First-principles data

1. Si3N4 on polar-face Al0.25Ga0.75N, N atom (bonded to 1 Si at 1.90 Å and 3 Ga at 1.97 to 2.12 Å; 5.1 Å from the defect's centre; 0.6 Å into the Al0.25Ga0.75N from the interface at the N face (000-1) of Al0.25Ga0.75N) at an N vacancy (charge +1; 1.4 Å into the amorphous Si3N4 from the interface at the N face (000-1) of Al0.25Ga0.75N) in a stack: HSE06 (remark: one small model of the interface; atoms move off their sites) ground-state IAO charge of N -0.89 e
2. SiO2 on Si3N4, N atom (bonded to 4 Si at 1.79 to 2.03 Å; 4.6 Å from the defect's centre; 3.0 Å into the amorphous Si3N4 from the interface) at an O vacancy (charge +2; 0.4 Å into the amorphous Si3N4 from the interface) in a stack: HSE06 (remark: one small model of the interface) ground-state IAO charge of N -1.01 e
3. Si3N4 on polar-face GaN, N atom (bonded to 3 Si at 1.68 to 1.71 Å; 3.6 Å into the amorphous Si3N4 from the interface at the N face (000-1) of GaN) in a stack: HSE06 (remark: one small model of the interface) ground-state IAO charge of N -1.14 e
4. coherent epitaxial film of Al0.25Ga0.75N on the (0001) surface of GaN, N atom (bonded to 3 Ga at 1.99 Å and 2 Al at 2.02 to 2.29 Å; 5.0 Å from the defect's centre; 4.0 Å into the Al0.25Ga0.75N from the interface at the N face (000-1) of GaN) at an N vacancy (charge +3; 0.9 Å into the GaN from the interface at the N face (000-1) of GaN) in a stack: HSE06 (remark: one small model of the interface; the alloy is an ordered stand-in) ground-state IAO charge of N -0.92 e
5. SiO2 on polar-face GaN, N atom (bonded to 3 Ga at 1.92 Å; 0.0 Å from the defect's centre; 1.0 Å into the GaN from the interface at the N face (000-1) of GaN) at an N dangling bond (backed by three Ga) (charge 0; spin moment 1 μB; 1.0 Å into the GaN from the interface at the N face (000-1) of GaN) in a stack: HSE06 (remark: one small model of the interface) ground-state IAO charge of N -0.57 e
6. amorphous Al2O3 on amorphous Si3N4, N atom (bonded to 2 Si at 1.69 to 1.79 Å and 2 Al at 1.88 to 1.94 Å; 0.4 Å into the amorphous Si3N4 from the interface) in a stack: HSE06 (remark: one small model of the interface) ground-state IAO charge of N -1.12 e
7. Si4O5N2-covered Si(001), N atom (bonded to 3 Si at 1.69 to 1.78 Å; 0.6 Å into the Si from the interface) in a stack: HSE06 (remark: one small model of the interface) ground-state IAO charge of N -1.11 e
8. all-amorphous Al2O3-on-In3GaZn2O8 stack, added N atom (bonded to 3 Al at 1.87 to 1.96 Å; 5.3 Å into the amorphous Al2O3 from the interface) at an O vacancy with added N (charge 0; spin moment 1 μB; 5.3 Å into the amorphous Al2O3 from the interface) in a stack: HSE06 (remark: one small model of the interface) ground-state IAO charge of N -0.77 e